Computed values

## bare NiSi (010) substrate (Pnma axes, b < a, c), Si atom (bonded to 2 H and 2 N, and to 2 Ni of the surface) of intact adsorbed SiH2(NHtBu)2, surface coverage 0.44 nm⁻²
r²SCAN on r²SCAN+rVV10 geometries results
remark: the thin slab distorts; the surface is metastable, as it has a lower form
Bader atomic charge q(Si) in the electronic ground state: 2.49 e
Si Bader charge (core-hole state, incl. hole charge): 1.59 e
gain in QTAIM electron population of the adsorbate due to the core hole (exaggerates the charge transfer): 0.92

## a single Fe adatom on hydroxylated monoclinic HfO2(-111), with 2.3 terminal OH and 2.3 bridging OH per nm², unreacted with the surface
HSE06+D3(BJ)//r²SCAN+rVV10 results
remark: the same calculation in r2SCAN+rVV10 missed its lab check
adatom adsorption energy vs. free atom, sign chosen so that positive means bound: 1.62 eV

## MoOCl₄* → MoCl₄* + O* on Mo(321) precovered with 5.4 Al/nm², slab area 1.11 × 10⁻¹⁴ cm² per cell
harmonic transition-state theory on r²SCAN+rVV10//rev-vdW-DF2 results
remark: the same calculation in rev-vdW-DF2 missed its lab check on clean surfaces' barriers; may be too fast, as any rise to the separated fragments isn't counted
log10 of the reactive sticking coefficient at 300 °C: 0.0

## CH₂CCHCCH₂* → CH₂CCHCCH* + H* on η2-CuAl(001) (Al/Cu-terminated, axis convention b < c < a)
rev-vdW-DF2 results
remark: this method missed its lab check
forward barrier Ea,fwd, referenced to the adsorbed reactant: 1.46 eV

## initially bare W(110), then modified (added H: 7.1 per nm²), recoil ejection of WH from the surface, kick along the outward normal to the group WH as a whole with ligands that it shared with its neighbours, which has 10 W-W, 2 W-H and 2 H-W bonds to the surface and whose W lies 1.07 Å below the highest atom, 0.85 nm² cell at 0 K, one trajectory after a recoil of 11.43 eV, the departing fragment being the kicked atoms with any ligands that hung on them, less any that have broken away
r²SCAN molecular dynamics results
surface-ward force on the departing fragment at 167.08 fs: 0.73 eV/Å
surface-ward force on the departing fragment at 215.22 fs: 0.33 eV/Å
surface-ward force on the departing fragment at 267.94 fs: 0.20 eV/Å

## otherwise H-covered Si(110), band of the Si-H stretch of SiH bonded to Ge and two Si (one mode per cell) at the reacting site after the step SiHCl3(g) → SiHCl2* + Cl* (at two bonded surface atoms (bare Ge and bare Ge)), 1.3 nm² cell
rev-vdW-DF2 results
remark: the product may have lower forms
average bond length for the stretching mode: 1.502 angstrom

## GaP, Ti dopant on a Ga site (TiGa), charge -1, spin 1, about Td symmetry, nucleus: Ti with 4 P at 2.45 Å, part of the defect and with the most spin
DD-PBE0 on HSE06 geometries results
remark: transition-metal guests' couplings missed their lab check; much of the isotropic part may be the PAW potential's error; the orbital term is left out, and may be large
A_iso(⁴⁷Ti): 18.1 MHz

## interstitial N at the coincidence interface of Si-terminated CoSi2(111) with N-terminated wurtzite AlN(000-1), area per solute 1.10 nm², supercell with 9:13 surface cells, rotation angle 13.9°, in-plane strains in AlN of 0.7% and 0.7%
PBEsol results
remark: the same calculation in r2SCAN missed its lab check; an idealized interface, with no sites tried inside the AlN; the conductor would break within itself first; includes a transfer of charge that parted faces wouldn't have
Rice-Wang embrittlement energy per solute atom, signed negative for embrittlers and positive for cohesion enhancers, solute ending up on the AlN fracture surface: 0.25 eV

## sphalerite (ZnS), Bi dopant on a S site (BiS)
r2SCAN results
net atomic charge of Bi from Bader analysis, defect charge state +2: 0.21 e
net atomic charge of Bi from Bader analysis, defect charge state +1: -0.09 e
net atomic charge of Bi from Bader analysis, defect charge state 0: -0.36 e
net atomic charge of Bi from Bader analysis, defect charge state -1: -0.60 e

## a Ga vacancy near the interface of Al2O3 on Ga-terminated GaAs(001), 0.8 Å into the GaAs from interface 1, the upper cation-terminated (001) face of GaAs against Al2O3, at a site bonded to 2 As + 2 O
TASK results
remark: one site in one model; shallow levels aren't counted
q(EF = E_VBM), GaAs: -1 e
stable charge state at the CBM of GaAs: -3 e

## alpha-MoO₃, W at an interstitial site (Wᵢ)
DD-RSH-CAM results
W–O nearest-neighbour bond length for charge +6: 1.82 angstrom
W–O nearest-neighbour bond length for charge +5: 1.78 angstrom
W–O nearest-neighbour bond length for charge +4: 1.75 angstrom
W–O nearest-neighbour bond length for charge +3: 1.75 angstrom
W–O nearest-neighbour bond length for charge +2: 1.73 angstrom
W–O nearest-neighbour bond length for charge 0: 1.81 angstrom

## initially bare MgO(100), after replacing 2.8 O per nm² by S, 1.41 nm² cell
rev-vdW-DF2//r²SCAN+rVV10 results
vacuum level shift relative to the unmodified surface, referenced to the electrostatic potential deep in the slab: 1.70 eV